| Crystal | Space group | Case | Method | Remark | Result |
|---|---|---|---|---|---|
| SnO₂ glass | - | one H2 molecule | transition-state theory on r²SCAN on r²SCAN+rVV10 geometries | not checked against measurements; a learned potential made the glass; for the intact gas, which may also react with the glass; uncertain by an order of magnitude or more; a real film may be far more permeable; in some cells a lower path may be missing | log10 of the permeability coefficient in mol/(m·s·Pa) at infinite dilution and 25 °C, median over 5 simulation cells -51.5; log10 of the permeability coefficient in mol/(m·s·Pa) at infinite dilution and 200 °C, median over 5 simulation cells -37.6; log10 of the permeability coefficient in mol/(m·s·Pa) at infinite dilution and 400 °C, median over 5 simulation cells -30.6 |
| amorphous HfO2 with 6.7 OH per nm² | - | C atom (in C6H18N3Zr; bonded to 3 H and N; one of 6 alike) of the adsorbed product of the step O-H* + Zr(NMe2)4 → O-Zr(NMe2)3* + HNMe2, coverage 0.84 per nm² | HSE06 ΔSCF on r²SCAN+rVV10 geometries | not checked against measurements; one small patch, and a learned potential made the glass; the product may have lower forms | C 1s core-level shift (CLS) vs. gas-phase Zr(NMe2)4 C bonded to 3 H and N, mean of 8 alike atoms -1.25 eV |
| bare hexagonal La2O3(0001) | - | surface O atom (bonded to 4 La; 1.1 Å below the adsorbate-free surface's top heavy atom) beside reacted EtSH (split into C2H5S (on La) and H (on O)), coverage 0.83 per nm² | PBEsol ΔSCF on r²SCAN+rVV10 geometries | its lab check passed, but had no case like this; other products may be lower; a little less sure, as it converged slowly | O 1s BE (vs. E_vac of the adsorbate-free surface, one-point calibration to experiment) 533.17 eV |
| OH-terminated anatase TiO₂(001) (4.7 terminal OH nm⁻²) | - | Ti atom (in C3H9O3Ti; bonded to 3 O, and to 2 O of the surface) of the adsorbed product of the step O-H* + Ti(OMe)4 → O-Ti(OMe)3* + MeOH, coverage 0.78 per nm² | r²SCAN ΔSCF on r²SCAN+rVV10 geometries | its lab check passed, but had no case like this; the real surface's full reconstruction is left out; the product may have lower forms; less sure for a transition metal in a compound | Ti 2p3/2 binding energy shift relative to the substrate peak -0.43 eV; initial-state part of BE(Ti 2p3/2) − BE(substrate Ti 2p3/2) -0.92 eV; final-state relaxation term in BE(Ti 2p3/2) − BE(substrate Ti 2p3/2) 0.49 eV |
| ordered Mg₀.₅Zn₀.₅Se | No. 115 | point defect Re_Zn, an ordered alloy | r²SCAN+rVV10 | - | Q_Bader(Re), q = +3 1.07 e; Q_Bader(Re), q = +2 0.96 e; Q_Bader(Re), q = +1 0.83 e; Q_Bader(Re), q = -1 0.14 e |
| amorphous In-Ga-Zn oxide (In:Ga:Zn = 2:3:1) | - | O atom (bonded to 1 In and 2 Ga; 3.50 Å from the defect) at an O vacancy with one H 2.9 Å away (charge -1; as H on metal; the missing O was bonded to 2 In and 2 Ga; the metals nearest to the vacant site are Zn at 0.9 Å, In at 2.2 Å, In at 2.4 Å, Ga at 2.6 Å and Zn at 3.4 Å) | LAK on r²SCAN geometries | such values missed their lab check; a learned potential made the glass; metals trap two of the electrons, and in HSE06 such forms are almost never as stable as charge +1 | C_Q (e²qQ/h) of ¹⁷O 5.68 MHz |
| Ti₃AlC(001)/m-HfO₂(001)/Ti₃AlC(001) stack | - | O atom (bonded to 3 Hf at 2.01 to 2.12 Å; 2.9 Å from the defect's centre; 3.4 Å into the monoclinic HfO2(001) from the electrode's outer plane) at N on O's site (1.7 Å into the monoclinic HfO2(001) from the electrode's outer plane) in a stack | r²SCAN ΔSCF | atoms' shifts narrowly missed their lab check; one small model of the interface; atoms move off their sites; the stack's own moments are left out | O 1s core-level shift (CLS) referenced to the same atom in the defect-free cell -0.15 eV |
| cubic Y₂O₃ | - | point defect Co_Y, on the Y site with 6 O neighbours at a mean 2.28 Å, net spin 3 μB at charge -1 and 2 μB at charge -2, in a metastable form at charge -1 | r2SCAN | such values missed their lab check | lattice relaxation energy in charge state -1, starting from the relaxed structure of charge state -2 1.35 eV |
| AlH(CH₃)₂* → Al(CH₃)₂* + H* on Al/Ni-terminated NiAl(110) with 7.5 preadsorbed CH₃ per nm² | - | 0.94 nm² cell | RPBE//rev-vdW-DF2 | the layer rearranges into a higher form than its reference, and a lower one may exist; an adsorbed state may be short-lived; the layer rearranges into a lower form than its reference; the layer has a lower arrangement that the search missed; counts from the reactant's rearranged layer; the top may be too high, as its layer is in a higher form than the reactant's | reverse barrier referenced to the products adsorbed separately 0.50 eV |
| the aqueous cleavage of the Si-Ge bond of Si(GeH3)3-GeH3 (a cluster model of SiGe) by F⁻ with NH4⁺ | - | 3 further explicit waters, etchant at 1 mol/L, its parts already together, associative path | ωB97M-V/SMD//B3LYP-D4 | this method missed its lab check | electronic energy of the reactant complex relative to the isolated reactants -32.4 kJ/mol; electronic energy of the first transition state (Si-F bond formation) relative to the separated reactants 25.6 kJ/mol; electronic energy of formation of the first intermediate (adduct) from the isolated reactants 6.7 kJ/mol; electronic energy of TS2 (Si-Ge bond cleavage) relative to the separated reactants 39.1 kJ/mol; ΔE_el(separated reactants → IM2, bond broken and new group on the central atom) 30.9 kJ/mol; relative electronic energy of TS3 (transfer of 2 H, separated reactants = 0) 75.0 kJ/mol |
| quartz (SiO₂) | No. 154 | (Fᵢ–S_O) defect complex, in its lowest form at each charge | DD-r²SCAN | not checked against measurements | relaxation volume for q = +1, E_F at the VBM 24.7 Å³; defect relaxation volume in charge state +1 at E_F = E_CBM 45.4 Å³; ∂E^f/∂ε_biax, (001) plane, tensile ε > 0, q = +1, E_F = VBM -93 meV/%; dE_f/dε for uniaxial stress ∥ [100] (ε > 0 in tension, q = +1, E_F = E_VBM, min. over orientations) -52 meV/%; max ∂E_form/∂ε for [100] uniaxial stress, tension positive, maximum taken over orientations, charge state q = +1, ε_F = VBM -18 meV/% |
| 4H-SiC(11-20) with all other surface sites terminated by H | - | reaction AlCl3(g) → AlCl2* + Cl* (dissociative adsorption; AlCl2 goes to the C atom and Cl to the Si atom) at two bonded surface atoms (bare Si and bare C), 1.07 nm² cell | r²SCAN+rVV10 | - | change in the supercell dipole normal to the surface (positive outward), products adsorbed vs. before the step -0.58 e Å |
| the reaction SiH2(CH3)2* → SiH2CH3* + CH3* on W(110) | - | - | harmonic transition-state theory on rev-vdW-DF2 | this method missed its lab check on barriers; it probably has a faster way to split | log10(k_f/s⁻¹) at 200 °C 8.6; log10(k_f/s⁻¹) at 300 °C 9.4; log10(k_f/s⁻¹) at 400 °C 9.9; log10 of the reverse rate constant in s⁻¹ at 300 °C, per site at unit coverages 3.8; log10 of the reactive sticking coefficient at 300 °C 0.0 |
| wurtzite AlN with Ca on 16.7% of the cation sites and Hf on 16.7% of the cation sites | - | (0001) film at -2% biaxial strain, one quasi-random Al32Ca8Hf8N48 cell, uniform polarization reversal through the layered hexagonal structure | r²SCAN+rVV10 | - | volume per cation at the transition state 22.00 Å³; c/a ratio at the transition state 1.505; theoretical E_g (at the transition state) 1.60 eV |
| the reaction Zr(N(CH3)2)4* + H* → Zr(N(CH3)2)3* + HN(CH3)2* on Al-terminated D023-ZrAl3(110) | - | - | optB88-vdW//rev-vdW-DF2 | this method puts whole depositions too far uphill | reaction energy for separately adsorbed reactants and products -0.34 eV |
| monoclinic (P21/c) HfO2 with Y on 6.25% of the cation sites and H on 3.12% of the anion sites | - | stress-free, one quasi-random Hf30Y2O62H2 cell | LDA | not checked against measurements | energy relative to the polar orthorhombic Pca2_1 phase -41.3 meV per formula unit |
| amorphous indium zinc oxide with an atomic In:Zn ratio of 2:1 | - | O atom (neighbours Zn at 1.97 Å (which has 4 O), In at 2.20 Å (5 O), In at 2.27 Å (7 O), In at 2.37 Å (6 O); 2.76 Å from the defect) at an O vacancy (charge +2; the missing O was bonded to 3 In; nearest metals In at 2.1 Å, In at 2.6 Å, In at 3.4 Å, In at 3.5 Å and In at 3.5 Å), 1 eV broadening, energy scale calibrated to ZnO's measured peak | r²SCAN with half a core hole | not checked against measurements; a learned potential made the glass | maximum cross-section σ_max of the 1st of 3 O K-edge absorption peaks 1.35 Mb; O K-edge XANES peak height (absolute cross section, 2nd of 3 peaks) 0.90 Mb; peak absorption cross section σ_peak at the oxygen K edge (3rd peak out of 3) 0.41 Mb |
| cubic SrTiO₃ | - | point defect Y_Ti, in the growth that favours it most, with chemical potentials relative to the elements of -8.04 eV for Y and -8.87 eV for Ti | r²SCAN with HSE06 band edges | not checked against measurements | defect formation energy ΔH_D,q (q = +1, E_F = E_V) 1.88 eV |
| bixbyite In2O3 | Ia-3 | C on O's site next to interstitial H, net spin 1 μB at charge 0 and 0 μB at charge -1 | r2SCAN | one charge is never the lowest (negative U); such values missed their lab check | lattice relaxation energy in charge state 0, starting from the relaxed structure of charge state -1 0.71 eV; Huang–Rhys factor in charge state 0, starting from the geometry of charge state -1 19; 1D effective phonon energy ħΩ, charge 0, 0/-1 CCD 30 meV; lattice relaxation energy in charge state -1, starting from the relaxed structure of charge state 0 0.85 eV; Huang–Rhys factor in charge state -1, starting from the geometry of charge state 0 21; 1D effective phonon energy ħΩ, charge -1, 0/-1 CCD 35 meV |
| monoclinic ZrO₂ | No. 14 | (Oᵢ–Ta_Zr) defect complex, charge 0, spin 1/2, about C1 symmetry, nucleus: Zr with 8 O at 2.05 to 2.39 Å, 2.19 Å from the atom with the most spin | HSE06 | this charge is never the stable one; the isotropic part is numerically unsure by about 3 MHz; the isotropic part lacks core polarization | ⁹¹Zr isotropic hyperfine coupling constant 12.5 MHz |
| the aqueous cleavage of the Si-O bond of Si(OH)3-OSO2OH (a cluster model of SiO2 in sulfuric acid) by OH⁻ with N(CH3)4⁺ | - | 3 further explicit waters, etchant at 1 mol/L, its parts already together, associative path | ωB97M-V/C-PCM//B3LYP-D4 | this method missed its lab check; rough, as its top isn't a saddle | overall free-energy barrier ΔG‡ (25 °C, largest climb from the reactants or any earlier minimum) 58.9 kJ/mol; base-10 logarithm of the per-bond Eyring rate in s⁻¹ at 25 °C and a pre-associated etchant concentration of 1 mol L⁻¹ 2.5 |
| RuCp2 adsorbed on AlN(0001), with OH on three in four of the top Al atoms and H2O on the rest | - | coverage 1.00 per nm², intact | rev-vdW-DF2//r²SCAN+rVV10 | not checked against measurements; the slab has an unscreened polarization field; the surface is metastable, as it has a lower form; a bond of the surface opens | energy of adsorption, negative when adsorption is favorable -0.46 eV |
| a 2-atom Mn cluster on Mo(110), with half a layer of O in threefold hollows (2×1) | - | lowest form found, including any reaction with the surface | PBEsol | the same calculation in r2SCAN+rVV10 missed its lab check; it reacts with the surface, and a lower structure may well be missing | cluster binding energy per atom vs. separated adatoms on the surface (positive = bound) 0.32 eV; mean adsorption energy per atom relative to free atoms (positive = exothermic) 3.29 eV |
| a-InGaZnO (In:Ga:Zn = 3:2:1) | - | Zn atom (bonded to 4 O at 1.90 to 2.05 Å), defect-free, quenched sample 7 | r²SCAN with semicore states | such values missed their lab check; a learned potential made the glass | ⁶⁷Zn NMR quadrupolar coupling parameter C_Q -21.3 MHz |
| the gas-phase ligand exchange Ir(acac)(cod) + AlI3 → Ir(cod)I + Al(acac)I2 | - | acac: acetylacetonate, cod: 1,5-cyclooctadiene | PW6B95-D3(BJ)//ωB97X-D3(BJ) | not checked against measurements | TS enthalpy at 298 K relative to separated reactants (singlet pathway, step 1 of 2) -79.4 kJ/mol |
| hydroxylated wurtzite ZnO(0001) surface with 5.6 OH per nm² in bridge sites | - | surface O atom (bonded to H and Zn, and to In of the adsorbate; 0.6 Å above the adsorbate-free surface's top heavy atom) beside the adsorbed product of the step O-In(NMe2)2* + H2O → O-In(NMe2)(OH)* + HNMe2 (earlier: In(NMe2)3 monomer binds at O-H and loses NMe2 as HNMe2), coverage 0.92 per nm² | r²SCAN+rVV10 | the slab has an unscreened polarization field; the product may have lower forms | bond length d(O-H) 0.96 Å; bond length d(O-Zn) 1.97 Å; distance from surface O to the bonded In atom of the adsorbate 2.14 Å |
| Mn on the Si site at the (114)[1-10] symmetric tilt grain boundary in C11b MoSi₂ | - | one solute atom per 0.81 nm² | RPBE | not checked against measurements; the fracture surfaces are metastable | free-surface minus interface segregation energy per solute atom (Rice-Wang, negative = embrittling), with the solute at its as-cleaved surface site 1.02 eV |
| F/Si₀.₅Ge₀.₅(100)-(2×1) at a coverage of one F on each dimer atom | - | etch step F2(g) → F (on a further Ge) + F (on the site's neighbour Si and a further Ge), with the surface's Si-Ge parted (the first reaction of F2 near the Si-Si back bond of (*Si)2SiF2; once the site has reacted with 1 F2), near the site: one Si that starts bonded to Si at 2.33, Ge at 2.39, Ge at 2.39 and Ge at 2.40 Å, 1.22 nm² cell | rev-vdW-DF2//r²SCAN+rVV10 | not checked against measurements; one random arrangement of the alloy | E_ads = E(surface + reactant) − E(surface) − E(reactant) -0.14 eV; energy change on forming the product from the separated reactants -4.80 eV |
| the aqueous cleavage of the Si-O bond of Si(OSiH3)2Cl-OSiH3 (a cluster model of SiO2) by water (helped by H3PO4) | - | 3 further explicit waters, etchant at 1 mol/L, associative path | PBE0-D3(BJ)/SMD//B3LYP-D4 | this method missed its lab check; a structure keeps a stray imaginary mode | relative Gibbs energy of TS2 (2 H transfers, 25 °C, separated reactants = 0) 65.9 kJ/mol |
| Na/Al co-doped rocksalt ZnO with 8.33% Na and 8.33% Al on the cation sites | - | stress-free, one quasi-random Zn40Na4Al4O48 cell | r²SCAN+rVV10 | this method missed its lab check | energy relative to the wurtzite-type (B4) structure 59.1 meV per formula unit |
| wurtzite AlN co-doped with Ca (8.33% of cation sites) and Ti (8.33% of cation sites) | - | (0001) film at -3% biaxial strain, one quasi-random Al40Ca4Ti4N48 cell, uniform polarization reversal through the layered hexagonal structure | r²SCAN+rVV10 | this method missed its lab check; real films switch at far lower fields | intrinsic coercive field from the maximum slope of the switching path, forward 47.0 MV/cm; intrinsic coercive field from max. dE/dP along the path, backward switching 44.6 MV/cm |
| gaseous CuF(NH2) | - | name: amidofluorocopper | G0W0@ωB97X-D3(BJ)//ωB97X-D3(BJ) | not checked against measurements | binding energy of occupied level 13, counted from the highest, with levels of like energy grouped 13.4 eV; binding energy of occupied level 14, counted from the highest, with levels of like energy grouped 13.4 eV; binding energy of occupied level 15, counted from the highest, with levels of like energy grouped 13.5 eV; binding energy of occupied level 16, counted from the highest, with levels of like energy grouped 14.1 eV; binding energy of occupied level 17, counted from the highest, with levels of like energy grouped 16.0 eV; binding energy of occupied level 18, counted from the highest, with levels of like energy grouped 17.8 eV |